Simulation summary

crystal & space group & system & method & remark & result \\
\hline
laitakarite (Bi$_4$Se$_3$) & - & uniaxially strained by -2.4% along [0001] & HSE06+D3(BJ) & - & strain energy 1.987 meV per atom; uniaxial stress (tension positive) -0.942 GPa \\
Al2Ga3N3As2 & C2 & -3% biaxial strain in the (001) plane & SevenNet-0 (machine-learned potential) & - & strain energy 9.394 meV per atom; ⟨σ$_∥$⟩ (tension positive) -3.297 GPa \\
monoclinic CoGe$_2$ & C2/m, monoclinic & under biaxial strain of +3% in the (001) plane, other dimensions fixed & SevenNet-0 (machine-learned potential) & - & strain energy 20.14 meV per atom; ⟨σ$_∥$⟩ (tension positive) 6.676 GPa \\
cubic InTe & Fm$\bar{3}$m, cubic & uniaxially strained by +1% along [110] & PET-MAD-S 1.6 (machine-learned potential) & - & strain energy 0.278 meV per atom; uniaxial stress (tension positive) 0.303 GPa \\
tetragonal BaMn$_2$Ge$_2$ & I4/mmm, tetragonal & under biaxial strain of +2% in the (001) plane, other dimensions fixed & SevenNet-l3i5 (machine-learned potential) & doubtful: it relaxed to a cell whose proportions differ from the given one's by over 8% & strain energy 5.582 meV per atom; ⟨σ$_∥$⟩ (tension positive) 1.814 GPa \\
hexagonal SrAuAs & P$\bar{6}$m2, hexagonal & +2.4% (0001) biaxial strain & PET-OMAD-S (machine-learned potential) & - & strain energy 15.17 meV per atom; ⟨σ$_∥$⟩ (tension positive) 3.979 GPa \\
Ag7Zr6F31 & R-3 & +0.5% uniaxial strain along [11-20] & DFT-PBEsol & - & strain energy 0.077 meV per atom; uniaxial stress (tension positive) 0.396 GPa \\
trigonal In$_3$Ga$_2$BSb$_6$ & P3m1, trigonal & -2% (11$\bar{2}$0) biaxial strain & DFT-r2SCAN & - & strain energy 7.749 meV per atom; ⟨σ$_∥$⟩ (tension positive) -2.114 GPa \\
monoclinic In$_2$B$_2$PAs$_3$ & Cm, monoclinic & +0.75% (010) biaxial strain & GAM & - & strain energy 1.091 meV per atom; ⟨σ$_∥$⟩ (tension positive) 1.228 GPa \\
trigonal WTi$_2$S$_2$Se$_4$ & P3m1, trigonal & -2% (0001) biaxial strain & rev-vdW-DF2 & - & strain energy 10.30 meV per atom; ⟨σ$_∥$⟩ (tension positive) -3.672 GPa \\
tetragonal SrAg$_2$Si$_2$ & I4/mmm, tetragonal & under biaxial strain of +2% in the (001) plane, other dimensions fixed & PET-OMAD-S (machine-learned potential) & - & strain energy 7.570 meV per atom; ⟨σ$_∥$⟩ (tension positive) 3.005 GPa \\
orthorhombic FePtNi$_{14}$ & Amm2, orthorhombic & under biaxial strain of -2.25% in the (100) plane, other dimensions fixed & MACE-MPA-0 (machine-learned potential) & - & strain energy 20.46 meV per atom; ⟨σ$_∥$⟩ (tension positive) -13.80 GPa \\
hexagonal CrSi$_2$ & - & uniaxially strained by +1% along [11$\bar{2}$0] & PET-MAD-S 1.6 (machine-learned potential) & - & strain energy 1.286 meV per atom; uniaxial stress (tension positive) 3.531 GPa \\
rhombohedral ZnCN$_2$ & R$\bar{3}$m, rhombohedral & uniaxially strained by -1% along [1$\bar{1}$00] & rev-vdW-DF2 & - & strain energy 0.408 meV per atom; uniaxial stress (tension positive) -1.135 GPa \\
Pb2SnS3 & Pmmn & +1% biaxial strain in the (001) plane, other dimensions held & rMS-RPBEl & - & strain energy 1.876 meV per atom; ⟨σ$_∥$⟩ (tension positive) 1.173 GPa \\
orthorhombic ZrVW & Imma, orthorhombic & uniaxial strain ∥ [001]: +2.4%, transverse dimensions constant & PET-MAD-S 1.6 (machine-learned potential) & - & strain energy 6.793 meV per atom; uniaxial stress (tension positive) 5.074 GPa \\